{"compound": "AlMoO2", "space_group": "R-3m, #166", "method": "mBEEF", "density of electronic states g(E) within roughly 0.2 eV on either side of the Fermi level [states/eV per atom]": 0.256, "⟨vF⟩ [10⁵ m/s]": 6.708}
{"compound": "TiNb2Mo3", "space_group": "Cmmm", "system": "+1.5% biaxial strain in the (010) plane, other dimensions held", "method": "DFT-r2SCAN", "density of electronic states g(E) within roughly 0.2 eV on either side of the Fermi level [states/eV per atom]": 1.099, "strain energy [meV per atom]": 9.065, "average in-plane stress (tensile positive) [GPa]": 6.128}
{"compound": "ZrIrGa5", "space_group": "P4/mmm", "system": "+2% biaxial strain in the (001) plane", "method": "TPSS", "density of electronic states g(E) within roughly 0.2 eV on either side of the Fermi level [states/eV per atom]": 0.422}
{"compound": "Au5Os4", "space_group": "I4/mmm, #139", "method": "AM05", "density of electronic states g(E) within roughly 0.2 eV on either side of the Fermi level [states/eV per atom]": 0.842}
{"compound": "Bi3Hg4K", "space_group": "P4/mmm, #123", "system": "(001) biaxial strain, ε = -1.5%", "method": "DFT-PBEsol", "remark": "doubtful", "density of electronic states g(E) within roughly 0.2 eV on either side of the Fermi level [states/eV per atom]": 0.433}
{"compound": "Ni6CrSb", "space_group": "P4/mmm, #123", "method": "PBEsol+SOC", "density of electronic states g(E) within roughly 0.2 eV on either side of the Fermi level [states/eV per atom]": 1.041, "max. atomic spin moment ms [μB]": 2.098, "largest single-atom μ_orb (magnitude) [μB]": 0.018}
{"compound": "Ga2AgBa", "space_group": "Cmcm, #63", "method": "DFT-r2SCAN", "density of electronic states g(E) within roughly 0.2 eV on either side of the Fermi level [states/eV per atom]": 0.451}
{"compound": "WReSeS3", "system": "sheet, -1% uniaxial strain along a shortest lattice vector", "method": "DFT-r2SCAN", "density of electronic states g(E) within roughly 0.2 eV on either side of the Fermi level [states/eV per atom]": 0.466, "strain energy [meV per atom]": 0.817, "2D uniaxial stress σ (positive in tension) [N/m]": -0.889}
{"compound": "In2Al2NAs3", "space_group": "Amm2", "system": "+6.75% shear strain between [100] and [001]", "method": "WC", "remark": "doubtful: the average over energy may be far from the value at the Fermi level itself, and can even change the other way", "density of electronic states g(E) within roughly 0.2 eV on either side of the Fermi level [states/eV per atom]": 0.140}
{"compound": "AgHg4", "space_group": "I4/m, #87", "method": "DFT-PBEsol", "density of electronic states g(E) within roughly 0.2 eV on either side of the Fermi level [states/eV per atom]": 0.306}
{"compound": "TiSiC2", "space_group": "R3m", "method": "OFR2", "density of electronic states g(E) within roughly 0.2 eV on either side of the Fermi level [states/eV per atom]": 0.379}
{"compound": "Ti6RuTeSe", "space_group": "P-6", "method": "DFT-r2SCAN", "density of electronic states g(E) within roughly 0.2 eV on either side of the Fermi level [states/eV per atom]": 0.942}
{"compound": "MgTaIr2", "space_group": "Fm-3m", "method": "DFT-PBEsol", "density of electronic states g(E) within roughly 0.2 eV on either side of the Fermi level [states/eV per atom]": 0.920, "⟨vF⟩ [10⁵ m/s]": 3.158}
{"compound": "AlPd2", "space_group": "P6_3/mmc, #194", "method": "SCAN", "density of electronic states g(E) within roughly 0.2 eV on either side of the Fermi level [states/eV per atom]": 0.270}
{"compound": "trimanganese silicide", "space_group": "Pm-3n, #223", "system": "at p = 4 GPa", "experiment": "Mn3Si (Heusler type, Fm-3m) at ambient pressure: ordered moment 0.2 μB (for Mn, Mn II site, approximate)", "method": "DFT (LDA)", "density of electronic states g(E) within roughly 0.2 eV on either side of the Fermi level [states/eV per atom]": 1.486, "spin polarization near the Fermi level [%]": 24.84, "max. atomic spin moment ms [μB]": 0.386}
{"compound": "Ni3Hf3Ge2Si", "space_group": "P-62m, #189", "method": "LAK", "density of electronic states g(E) within roughly 0.2 eV on either side of the Fermi level [states/eV per atom]": 0.436}
{"compound": "UIr2Ge2", "space_group": "I4/mmm", "method": "PBEsol+SOC", "remark": "not the ground state; doubtful", "density of electronic states g(E) within roughly 0.2 eV on either side of the Fermi level [states/eV per atom]": 1.361, "max. atomic spin moment ms [μB]": 1.413, "largest single-atom μ_orb (magnitude) [μB]": 2.398}
{"compound": "CrMn2GeS6", "space_group": "R3, #146", "system": "uniaxially strained by +3% along [0001]", "method": "DFT-r2SCAN", "density of electronic states g(E) within roughly 0.2 eV on either side of the Fermi level [states/eV per atom]": 0.200, "spin polarization near the Fermi level [%]": 48.54, "max. atomic spin moment ms [μB]": 3.632}
{"compound": "CoCuAs", "space_group": "F-43m", "method": "MS-B86bl", "density of electronic states g(E) within roughly 0.2 eV on either side of the Fermi level [states/eV per atom]": 0.867, "⟨vF⟩ [10⁵ m/s]": 4.306}
{"compound": "TaHfSeTe3", "space_group": "Pm, #6", "system": "(001) biaxial strain, ε = -1%", "method": "optB88-vdW", "density of electronic states g(E) within roughly 0.2 eV on either side of the Fermi level [states/eV per atom]": 0.461}
{"compound": "CuAgSeO4", "space_group": "I-4, #82", "system": "with the lattice vectors of AgCuSO4", "method": "mBEEF", "density of electronic states g(E) within roughly 0.2 eV on either side of the Fermi level [states/eV per atom]": 0.229}
{"compound": "NbMoS4", "space_group": "P-6m2, #187", "method": "rev-vdW-DF2", "density of electronic states g(E) within roughly 0.2 eV on either side of the Fermi level [states/eV per atom]": 0.457}
{"compound": "Co2NbMg", "space_group": "Fm-3m, #225", "method": "DFT (LDA)", "density of electronic states g(E) within roughly 0.2 eV on either side of the Fermi level [states/eV per atom]": 1.005, "⟨vF⟩ [10⁵ m/s]": 2.313, "spin polarization near the Fermi level [%]": 7.85, "max. atomic spin moment ms [μB]": 0.127}
{"compound": "ordered HfIrCoIn0.5Ga0.5", "space_group": "P-4m2, #115", "method": "DFT-PBEsol", "density of electronic states g(E) within roughly 0.2 eV on either side of the Fermi level [states/eV per atom]": 0.591}